Computed values

amorphous Si3N4 with 4.3 NH2 and 4.3 NH per nm², inhibitor layer of benzoic acid (bound by PhCOOH + NH2* → C7H5O2* + NH3), 1.16 nm² cell, 0.9 molecules per nm² / r2SCAN+rVV10 (remark: one patch of a glass that a learned potential made; the slab has a lower form) / highest occupied level of the slab (relative to vacuum) -4.47 eV / lowest unoccupied level of the slab (relative to vacuum) -1.96 eV
aqueous-phase oxidation of GeH2(OH)-TeGeH3 (a model cluster for GeTe) with H2O2 at the Ge-Te bond, 3 additional explicit water molecules, 1 M etchant, stepwise oxidation / ωB97M-V/C-PCM//B3LYP-D4 (remark: this method missed its lab check) / Gibbs energy of the reactant complex relative to the separated reactants (25 °C) 29.2 kJ/mol / Gibbs energy of the first intermediate relative to the separated reactants (with the bond whole after the oxidant has split, 25 °C) -66.0 kJ/mol / Gibbs energy of the second intermediate relative to the separated reactants (with the bond whole after the oxidant has split, 25 °C) -102.3 kJ/mol / Gibbs energy of the third transition state relative to the separated reactants (Te-O forms and 2 H transfers, 25 °C) -83.0 kJ/mol / Gibbs energy of the third intermediate relative to the separated reactants (with the bond whole after the oxidant has split, 25 °C) -109.9 kJ/mol / Gibbs energy of the fourth transition state relative to the separated reactants (2 H transfers, 25 °C) -98.1 kJ/mol
amorphous In-Ga oxide (In:Ga = 1:1), Ga atom (bonded to 4 O at 1.81 to 1.90 Å), defect-free, quenched sample 4 / r2SCAN with semicore states (remark: such values missed their lab check; a learned potential made the glass) / quadrupole coupling C_Q of ⁷¹Ga -12.1 MHz
the gas-phase ion-pair formation e⁻ + WO(NH2)2 → WO(NH2)⁺ + NH2⁻ + e⁻ / CCSD(T)//ωB97X-D3(BJ) (remark: not checked against measurements; some of this molecule's thresholds have a large triples correction; a ground state's spin is unsure) / thermochemical threshold energy at 0 K 11.57 eV
gas-phase ion-pair formation e⁻ + MeOH → OCH3⁺ (rearranged) + H⁻ + e⁻, parent molecule: methanol / CCSD(T)//ωB97X-D3(BJ) (remark: not checked against measurements) / thermochemical threshold energy at 0 K 10.86 eV
the gas-phase ion-pair formation e⁻ + SiF2(OH)2 → SiF2(OH)⁺ + OH⁻ + e⁻ / r2SCAN-D4//ωB97X-D3(BJ) (remark: not checked against measurements) / thermochemical threshold energy at 0 K 12.41 eV
Ir Σ5 (001) twist GB (fcc) with Th, Γ = 1/0.74 atoms/nm² / GGA-PBEsol (remark: only its sign in r2SCAN was checked against measurements) / Rice-Wang change in the work of separation per solute atom (negative if embrittling) (solute at its most stable site on either fracture surface) -2.91 eV
polar orthorhombic ZrO2 (space group 29) with cation-site Y at 6.25% and compensating O vacancies on 1.56% of the O sublattice, (111) film, 0% biaxial strain, one Zr30Y2O63 SQS / r2SCAN+rVV10 / density 5.939 g/cm³ / effective polar phonon frequency 298 cm-1
O interstitial in 3:1:2 (In:Ga:Zn) amorphous In-Ga-Zn oxide, site with a peroxide configuration at q = 0, O–Zn = 2.16 Å and O–In = 2.21, 2.40 Å on one O, O–In = 2.12, 2.25 Å on the other / r²SCAN (remark: a learned potential made the glass; not checked against measurements, and a related check on crystals missed; a single hole may be bound too weakly; one site in one model; includes a lasting rearrangement of the glass) / transition level below conduction band (0/-1) 0.76 eV / transition level below conduction band (-1/-2) 0.72 eV / transition level above valence band (0/-1) 0.41 eV / transition level above valence band (-1/-2) 0.45 eV
OH-terminated amorphous HfO2 (6.7 OH nm⁻²), benzotriazole adsorbed, surface cell area 1.19 nm², p = 10 Pa / transition-state theory on optB88-vdW//r2SCAN+rVV10 (remark: not checked against measurements; one patch of a glass that a learned potential made) / log10 of the equilibrium fractional coverage by the intact molecule, ignoring reactions (250 °C) -0.2
an isolated pair of neutral N and Si atoms, lowest electronic state found, spin-unrestricted / scalar-relativistic r2SCAN / expectation value of S² (0.1 Å apart) 3.75 / expectation value of S² (0.125 Å apart) 0.75 / expectation value of S² (0.2 Å apart) 0.75 / expectation value of S² (0.25 Å apart) 0.76 / expectation value of S² (0.3 Å apart) 0.76 / expectation value of S² (0.35 Å apart) 0.76
hydrogen interstitial defect in a-In-Ga-O, In/Ga = 2/1, 180-atom supercell, sample 4 / r²SCAN (remark: a learned potential made the glass; the activation energy is too high, to judge by measurements) / long-range migration barrier from the deepest site (charge +1) 1.33 eV